With optB88-vdW//r2SCAN+rVV10, we obtain for the reaction [C4H9S]* + HfCl4 → Cl* + [C4H9S]HfCl3 at a full inhibitor layer of butanethiol (bound by BuSH → C4H9S* + ½ H2; 5.7 per nm²), less one molecule per cell, on clean ruthenium (0001) surface (1.57 nm² cell) (remark: not checked against measurements; the separated products may be too high) a reaction energy (from the separated reactants to the separated products) of 0.95 eV.

Calculations on Si-site Mg impurity at the 90-degree Shockley partial dislocation in elemental silicon [Fd3̄m, cubic] (Burgers vector 1/6⟨112⟩, line along ⟨110⟩, glide plane (111), core structure: glide set, with the double-period reconstruction, one defect per 15.4 Å of line) with HSE06 on r2SCAN geometries (remark: the same calculation in r2SCAN missed its lab check) yield a binding energy to the dislocation (positive if they attract, Fermi level at mid-gap, charge 0 at the core and -1 in the bulk) of 1.22 eV, a binding energy to the dislocation (positive if they attract, charge +1) of 1.26 eV, a binding energy to the dislocation (positive if they attract, charge 0) of 1.35 eV, a binding energy to the dislocation (positive if they attract, charge -1) of 1.04 eV and a binding energy to the dislocation (positive if they attract, charge -2) of 1.04 eV.

With DD-RSH-CAM, we obtain for Si(O) in cubic yttrium sesquioxide [Ia3̄, cubic] (remark: this charge state isn't settled) a distance from the Si atom to its nearest neighbour, O (charge +3) of 1.65 Å, a displacement of the Si atom from the lattice site (charge +3) of 2.44 Å, a distance from the Si atom to its nearest neighbour, O (charge 0) of 1.78 Å, a displacement of the Si atom from the lattice site (charge 0) of 1.50 Å, a distance from the Si atom to its nearest neighbour, Y (charge -2) of 2.54 Å and a displacement of the Si atom from the lattice site (charge -2) of 0.86 Å.

Calculations on the reaction BuNH2 → C4H10N* + H* (by N-H scission, with the H going to the surface's N; BuNH2 = butylamine) on clean TiN (100) facet (1.16 nm² cell) with optB88-vdW//r2SCAN+rVV10 (remark: r2SCAN+rVV10 missed its lab check on barriers) yield an activation barrier (from the adsorbed state) of 1.10 eV and a transition-state energy (relative to the separated reactants) of -0.23 eV.

Calculations on the surface reaction NH* + O* → OH* + N* on the Al/Rh-terminated RhAl(110) surface with rev-vdW-DF2 (remark: this method missed its lab check) yield an activation barrier from the separately adsorbed reactants of 2.03 eV.

With HSE06-D3(BJ)//r2SCAN+rVV10, we obtain for the reaction In* + 3 CH3OH(g) → In vacancy holding 3 H + In(OCH3)3(g) at a top In atom (originally bonded to 5 O) on (111)-oriented bixbyite In₂O₃ with a clean surface (1.78 nm² cell) (remark: r2SCAN+rVV10 missed its lab check on which materials etch) an overall reaction energy per atom removed of 1.67 eV.

With r2SCAN-D4//ωB97X-D3(BJ), we obtain for the gas-phase dissociative electron attachment e⁻ + ZnMe(StBu) → ZnMe + StBu⁻ (remark: not checked against measurements) a thermochemical threshold energy at 0 K of 1.45 eV.

Calculations on Sr(Mo) in molybdenite (moly disulfide) [P6₃/mmc, hexagonal] with DD-RSH-CAM (remark: a further charge may be stable) yield a highest stable charge of 0.00 e.

Calculations on the gas-phase dissociation SiCpCl2 → SiCl2 + Cp with CCSD(T)//ωB97X-D3(BJ) (remark: not checked against measurements) yield a bond dissociation energy at 0 K of 1.30 eV.

Calculations on the elementary step CHCHCHCHC* → CHCHCHC* + CH* on the Ru/Si-terminated (110) surface of RuSi in the CsCl structure type with rev-vdW-DF2 (remark: not checked against measurements; the surface itself rearranges) yield a reaction energy (each species adsorbed separately) of 0.71 eV.

Calculations on an interstitial H2O (molecular or as 2 OH) in a-In-Ga-Zn-O with In:Ga:Zn = 5:1:3 (at a site beside a void where it rests at charge 0 as two hydroxyls, with O bonded to In at 2.09 Å, In at 2.21 Å, and O bonded to Zn at 2.06 Å, In at 2.16 Å, In at 2.45 Å, Fermi level at the conduction band minimum, against water vapour) with DD-PBE0 (remark: a learned potential made the glass; not checked against measurements, and a related check on crystals missed; without dispersion; one site in one model; includes a lasting rearrangement of the glass) yield a formation energy (charge 0) of -1.22 eV.

Calculations on Ti₃B₄ [Immm, orthorhombic] with DFT (PBEsol) (remark: not checked against measurements) yield a product ρλ of resistivity and mean free path (constant mean free path, along a) of 8.51 ×10⁻¹⁶ Ω m², a product ρλ of resistivity and mean free path (constant mean free path, along b) of 18.6 ×10⁻¹⁶ Ω m², a product ρλ of resistivity and mean free path (constant mean free path, along c) of 20.9 ×10⁻¹⁶ Ω m² and a product ρλ of resistivity and mean free path (constant mean free path, averaged over directions) of 13.7 ×10⁻¹⁶ Ω m².